First-principles data

pristine Ru(0001), full inhibitor layer of N,N-dimethylaniline (bound by PhNMe2 → C8H10N* + ½ H2), 1.57 nm² slab cell, inhibitor loading 1.9 molecules/nm² by r2SCAN+rVV10 (remark: this method missed its lab check on layers' densities and losses) -> average reaction energy per molecule -2.64 eV, adsorption reaction energy of the weakest-bound molecule in the layer (negative = exothermic) -2.08 eV
Si(100)-p(2×2) (bare surface, buckled dimers), reaction SiCl4 → SiCl3* + Cl*, supercell area of 1.18 nm² by optB88-vdW//r2SCAN+rVV10 (remark: not checked against measurements; the path was followed in a higher electronic state) -> adsorbed-product state energy with respect to the isolated reactants -2.31 eV
hydroxylated α-Al2O3(0001), with 15.3 bridging OH per nm², F atom (bonded to Si; accepting an H bond from O; one of 2 alike) of intact adsorbed SiF2, coverage 0.73 per nm² by PBEsol ΔSCF on r2SCAN+rVV10 geometries (remark: its lab check passed, but had no case like this) -> F 1s BE (vs. E_vac of the adsorbate-free surface, one-point calibration to experiment) 689.96 eV
gas-phase dissociation MoCp(OH)⁻ → MoCp⁻ + OH by ωB97M-V//ωB97X-D3(BJ) (remark: not checked against measurements) -> ΔE of dissociation at 0 K 4.72 eV